compound  space group  method  result
Ti4Fe  I4/m  r2SCAN+rVV10  width of the spectral range with hyperbolic behavior 0.00 eV; chroma in the L*a*b* color space 2; perceptual lightness L* 79; colour coordinate a* 2; CIELAB b* 2; minimum plasma frequency over polarization directions 2.96 eV
trigonal GaCo3Fe2  P-3m1  r²SCAN  width of the spectral range with hyperbolic behavior 0.00 eV; chroma in the L*a*b* color space 6; perceptual lightness L* 82; colour coordinate a* -1; CIELAB b* 6; minimum plasma frequency over polarization directions 4.95 eV
rhombohedral Ni7Ca2  R-3m  r²SCAN  width of the spectral range with hyperbolic behavior 0.00 eV; chroma in the L*a*b* color space 5; perceptual lightness L* 81.4; colour coordinate a* 0.00; CIELAB b* 5; minimum plasma frequency over polarization directions 2.37 eV
antiperovskite InNd3C  -  r2SCAN+rVV10  width of the spectral range with hyperbolic behavior 0.00 eV; chroma in the L*a*b* color space 4; perceptual lightness L* 75.8; colour coordinate a* 0.00; CIELAB b* -4; minimum plasma frequency over polarization directions 1.67 eV
cubic GaY3C  Pm-3m  r²SCAN  width of the spectral range with hyperbolic behavior 0.00 eV; chroma in the L*a*b* color space 8; perceptual lightness L* 73; colour coordinate a* 3; CIELAB b* -7; solar-weighted absorptance of a planar surface 54 %
monoclinic AlGa3La3  C2/m  r2SCAN+rVV10  width of the spectral range with hyperbolic behavior 0.00 eV; chroma in the L*a*b* color space 1; perceptual lightness L* 79; colour coordinate a* -1; CIELAB b* -1; minimum plasma frequency over polarization directions 1.60 eV
tetragonal Zn3CoSc4  P4/mmm  r²SCAN  width of the spectral range with hyperbolic behavior 0.00 eV; chroma in the L*a*b* color space 1; perceptual lightness L* 72.1; colour coordinate a* 1; CIELAB b* -1; minimum plasma frequency over polarization directions 2.49 eV
Sc4Pt3Ga  Im-3m  r²SCAN  width of the spectral range with hyperbolic behavior 0.00 eV; chroma in the L*a*b* color space 15.3; perceptual lightness L* 71; colour coordinate a* 6; CIELAB b* 14; minimum plasma frequency over polarization directions 5.07 eV
orthorhombic TaZr2C3  Immm  r²SCAN  width of the spectral range with hyperbolic behavior 0.00 eV; chroma in the L*a*b* color space 8; perceptual lightness L* 65; colour coordinate a* -5; CIELAB b* -6; minimum plasma frequency over polarization directions 5.36 eV
orthorhombic Y6SbP4  Cmcm  r²SCAN  width of the spectral range with hyperbolic behavior 0.00 eV; chroma in the L*a*b* color space 7; perceptual lightness L* 64; colour coordinate a* -3; CIELAB b* -6; minimum plasma frequency over polarization directions 1.30 eV
monoclinic Sc3AsTe2  C2/m  r²SCAN  width of the spectral range with hyperbolic behavior 0.20 eV; chroma in the L*a*b* color space 3; perceptual lightness L* 60; colour coordinate a* 0.00; CIELAB b* -3; minimum plasma frequency over polarization directions 2.62 eV
orthorhombic Al2Zr4S  Amm2  r2SCAN+rVV10  width of the spectral range with hyperbolic behavior 0.03 eV; chroma in the L*a*b* color space 2; perceptual lightness L* 75; colour coordinate a* 1; CIELAB b* 2; minimum plasma frequency over polarization directions 1.37 eV
cubic Bi3In4As  Pm-3m  r2SCAN+rVV10  width of the spectral range with hyperbolic behavior 0.00 eV; chroma in the L*a*b* color space 1; perceptual lightness L* 92; colour coordinate a* -1; CIELAB b* 0.0; minimum plasma frequency over polarization directions 7.09 eV
monoclinic Ta2ZrN4  C2/m  r²SCAN  width of the spectral range with hyperbolic behavior 0.10 eV; chroma in the L*a*b* color space 25; perceptual lightness L* 68; colour coordinate a* 4; CIELAB b* 25; minimum plasma frequency over polarization directions 3.91 eV
CrB-type NiZr  -  r²SCAN  width of the spectral range with hyperbolic behavior 0.00 eV; chroma in the L*a*b* color space 3; perceptual lightness L* 78; colour coordinate a* 0.00; CIELAB b* 3; minimum plasma frequency over polarization directions 3.30 eV
trigonal Bi4AsTe7  P-3m1  r²SCAN  width of the spectral range with hyperbolic behavior 0.00 eV; chroma in the L*a*b* color space 2; perceptual lightness L* 91; colour coordinate a* 0.00; CIELAB b* -2; minimum plasma frequency over polarization directions 1.26 eV
orthorhombic Hf5Sc5Ge6  Amm2  r²SCAN  width of the spectral range with hyperbolic behavior 0.00 eV; chroma in the L*a*b* color space 3; perceptual lightness L* 76; colour coordinate a* -3; CIELAB b* 1; minimum plasma frequency over polarization directions 1.77 eV
Ta5Ge3B  P63/mcm  r2SCAN+rVV10  width of the spectral range with hyperbolic behavior 0.00 eV; chroma in the L*a*b* color space 4; perceptual lightness L* 78; colour coordinate a* 0.00; CIELAB b* 4; minimum plasma frequency over polarization directions 3.44 eV
orthorhombic AlOs2Tb2  Immm  r²SCAN  width of the spectral range with hyperbolic behavior 0.00 eV; chroma in the L*a*b* color space 5; perceptual lightness L* 74.9; colour coordinate a* 5; CIELAB b* 1; minimum plasma frequency over polarization directions 2.15 eV
Pd7Te  Fm-3m  r²SCAN  width of the spectral range with hyperbolic behavior 0.00 eV; chroma in the L*a*b* color space 7.2; perceptual lightness L* 85; colour coordinate a* -2; CIELAB b* 7; minimum plasma frequency over polarization directions 2.72 eV
trigonal Hf6C  P-31m  r²SCAN  width of the spectral range with hyperbolic behavior 0.00 eV; chroma in the L*a*b* color space 2; perceptual lightness L* 78; colour coordinate a* -2; CIELAB b* -0.4; minimum plasma frequency over polarization directions 2.18 eV
rhombohedral PtIr3  R-3m  r²SCAN  width of the spectral range with hyperbolic behavior 0.00 eV; chroma in the L*a*b* color space 1; perceptual lightness L* 90; colour coordinate a* 0.00; CIELAB b* 1; minimum plasma frequency over polarization directions 7.25 eV
Ca7Tl2AlO2  Amm2  r²SCAN  width of the spectral range with hyperbolic behavior 0.03 eV; chroma in the L*a*b* color space 6; perceptual lightness L* 70; colour coordinate a* 5; CIELAB b* -4; minimum plasma frequency over polarization directions 1.49 eV
orthorhombic InSr3Li  Cmcm  r2SCAN+rVV10  width of the spectral range with hyperbolic behavior 0.00 eV; chroma in the L*a*b* color space 11; perceptual lightness L* 72; colour coordinate a* 11; CIELAB b* 1; minimum plasma frequency over polarization directions 2.16 eV
hexagonal Co3U2Si  P63/mmc  r²SCAN  width of the spectral range with hyperbolic behavior 0.00 eV; chroma in the L*a*b* color space 3; perceptual lightness L* 82; colour coordinate a* 1; CIELAB b* 3; minimum plasma frequency over polarization directions 2.29 eV
tetragonal ZrMg2Sc3  P4/mmm  r2SCAN+rVV10  width of the spectral range with hyperbolic behavior 0.00 eV; chroma in the L*a*b* color space 4; perceptual lightness L* 78; colour coordinate a* 4; CIELAB b* 1; minimum plasma frequency over polarization directions 2.12 eV
PrSn2  Cmmm  r²SCAN  width of the spectral range with hyperbolic behavior 0.00 eV; chroma in the L*a*b* color space 3; perceptual lightness L* 78; colour coordinate a* 2; CIELAB b* 2; minimum plasma frequency over polarization directions 2.72 eV
tetragonal MoNb2  I4/mmm  r2SCAN+rVV10  width of the spectral range with hyperbolic behavior 0.00 eV; chroma in the L*a*b* color space 3; perceptual lightness L* 81; colour coordinate a* 2; CIELAB b* -2; minimum plasma frequency over polarization directions 6.67 eV
orthorhombic Co2Tb3Ge7  Cmmm  r²SCAN  width of the spectral range with hyperbolic behavior 0.00 eV; chroma in the L*a*b* color space 3; perceptual lightness L* 79; colour coordinate a* -2; CIELAB b* 1; minimum plasma frequency over polarization directions 2.36 eV
cubic Nb  Im-3m  r²SCAN  width of the spectral range with hyperbolic behavior 0.00 eV; chroma in the L*a*b* color space 4; perceptual lightness L* 78.4; colour coordinate a* 2; CIELAB b* -3; minimum plasma frequency over polarization directions 9.25 eV
TiSeCl  Pnma  r2SCAN+D4  width of the spectral range with hyperbolic behavior 0.35 eV; chroma in the L*a*b* color space 8; perceptual lightness L* 53; colour coordinate a* 0.00; CIELAB b* -8; solar-weighted absorptance of a planar surface 71 %
InNbS2  P-6m2  r2SCAN+rVV10  width of the spectral range with hyperbolic behavior 0.00 eV; chroma in the L*a*b* color space 8; perceptual lightness L* 72.1; colour coordinate a* -2; CIELAB b* -8; minimum plasma frequency over polarization directions 2.09 eV